First-principles data

α-alumina (R-3c), vacancy-C pair (V$_{Al}$–C$_{Al}$) by DFT-r2SCAN => transition level above valence band (+3/+2) -0.43 eV, transition level above valence band (+2/+1) 0.11 eV, transition level above valence band (+1/0) 0.42 eV, transition level above valence band (0/-1) 0.81 eV, transition level above valence band (-1/-2) 1.17 eV
tetragonal germanium dioxide, Sb-F pair (Sb$_{Ge}$–F$_{O}$) by DFT-HSE06 => metastable transition level above valence band (+2/+1) 3.45 eV, metastable transition level below conduction band (+2/+1) 0.29 eV, metastable transition level above valence band (+1/0) 3.20 eV, metastable transition level below conduction band (+1/0) 0.54 eV
LaY$_{7}$O$_{12}$ (C2/c), La self-interstitial by r2SCAN with HSE06 band edges => unpaired electrons (charge +3) 0.00, unpaired electrons (charge +2) 1, unpaired electrons (charge +1) 2, unpaired electrons (charge 0) 1, unpaired electrons (charge -1) 2, unpaired electrons (charge -2) 3
FeGa$_{4}$Al (110) surface (I4/mcm), terminated by 2 Ga, with Ga beneath by DFT-r2SCAN => work function 4.50 eV
Sr$_{2}$(CN$_{2}$)Cl$_{2}$ (C2/m), Co-on-Sr substitution, in the growth that favours it most by r2SCAN with HSE06 band edges (remark: further charges may be stable) => formation energy with Fermi level at valence band top (charge +3) 3.63 eV, formation energy with Fermi level at valence band top (charge +2) 3.29 eV, formation energy with Fermi level at valence band top (charge +1) 2.74 eV, formation energy with Fermi level at valence band top (charge 0) 3.48 eV, formation energy with Fermi level at valence band top (charge -1) 6.71 eV, formation energy with Fermi level at valence band top (charge -2) 11.78 eV
Ac$_{2}$GeI$_{2}$ (R-3m) by r2SCAN+rVV10 => exfoliation energy 11.5 meV/Å², exfoliation energy 43 meV/atom, layer ionisation energy 4.94 eV, layer electron affinity 4.24 eV
Be$_{2}$SeS (I-42d), N-on-Se substitution by r2SCAN with HSE06 band edges => transition level above valence band (0/-1) 0.14 eV, transition level below conduction band (0/-1) 3.56 eV
Pd$_{5}$Se (001) surface (C2/m), terminated by half a layer of Se, with Pd beneath by DFT-r2SCAN => surface energy 1.07 J/m2
parawollastonite (calcium metasilicate) (P2$_{1}$/c), H interstitial by r2SCAN with HSE06 band edges => transition level above valence band (+1/-1) 4.51 eV, transition level below conduction band (+1/-1) 2.20 eV
Y3ScO6 (R-3), Er on Y's site, in the growth that favours it most by r2SCAN with HSE06 band edges (remark: further charges may be stable) => formation energy with Fermi level at valence band top (charge 0) 0.09 eV
bixbyite scandium oxide, vacancy-N pair (V$_{Sc}$–N$_{O}$) by DFT-HSE06 => binding energy (positive if they attract) (Fermi level at mid-gap) 0.49 eV, binding energy (positive if they attract) (Fermi level at the conduction band's bottom) -1.44 eV, binding energy (positive if they attract) (between neutral defects) 4.37 eV
NH$_{4}$CsF$_{2}$ (Pnma), Ho-on-Cs substitution by r2SCAN with HSE06 band edges (remark: further charges may be stable) => unpaired electrons outside 4f shells (charge +2) 0.00, unpaired electrons outside 4f shells (charge +1) 1